{"compound": "hexagonal Ge4Ni6Ti", "space_group": "P-6m2, #187", "method": "LAK", "density of states within about 0.4 eV of the Fermi level [states/eV per atom]": 0.553}
{"compound": "tetragonal Hf5Pt3", "space_group": "I4/mcm, #140", "method": "mBEEF", "density of states within about 0.4 eV of the Fermi level [states/eV per atom]": 1.001}
{"compound": "D0c AlPt3", "method": "SOGGA11", "density of states within about 0.4 eV of the Fermi level [states/eV per atom]": 0.501}
{"compound": "orthorhombic Co6MoNb", "space_group": "Pmm2, #25", "method": "DFT (PBEsol)", "density of states within about 0.4 eV of the Fermi level [states/eV per atom]": 1.123, "spin polarisation near the Fermi level [%]": -10.11, "largest spin moment on one atom [μB]": 0.648}
{"compound": "tetragonal GeRh4TiZn2", "space_group": "P4/mmm, #123", "system": "Al at the Ge position, substitution level 1/4", "method": "HSE06 hybrid DFT", "density of states within about 0.4 eV of the Fermi level [states/eV per atom]": 0.187}
{"compound": "rhombohedral As6Os7Ru2", "space_group": "R3, #146", "method": "DFT-LDA", "density of states within about 0.4 eV of the Fermi level [states/eV per atom]": 0.707}
{"compound": "tetragonal Ga4Pd3Y", "space_group": "P4/mmm, #123", "system": "Zn at the Ga position, substitution level 1/16", "method": "r2SCAN+D3(BJ)", "density of states within about 0.4 eV of the Fermi level [states/eV per atom]": 0.447}
{"compound": "TaNi", "space_group": "P63/mmc", "system": "Ag substituting for Ni, 1 in 18", "method": "TM", "density of states within about 0.4 eV of the Fermi level [states/eV per atom]": 1.083}
{"compound": "monoclinic Mo3S2Se6Ti", "space_group": "Cm, #8", "system": "Cl at the S position (next to 1 Mo and 2 Ti), substitution level 1/4", "method": "rVV10", "density of states within about 0.4 eV of the Fermi level [states/eV per atom]": 0.319}
{"compound": "monoclinic PtS5Sn3Te3", "space_group": "Cm, #8", "system": "neutral vacancy on the S sublattice (site 5 of 5), 24-atom supercell", "method": "rVV10", "density of states within about 0.4 eV of the Fermi level [states/eV per atom]": 0.247}
{"compound": "tetragonal Cu3NiPd4", "space_group": "P4/mmm, #123", "system": "neutral vacancy on the Cu sublattice (site 3 of 3), 32-atom supercell", "method": "r2SCAN meta-GGA", "density of states within about 0.4 eV of the Fermi level [states/eV per atom]": 0.702, "spin polarisation near the Fermi level [%]": -31.87, "net spin moment of the cell [μB]": 6.671, "largest spin moment on one atom [μB]": 1.224}
{"compound": "Nb2NiAl3", "space_group": "R-3m", "method": "r2SCAN meta-GGA", "density of states within about 0.4 eV of the Fermi level [states/eV per atom]": 0.582}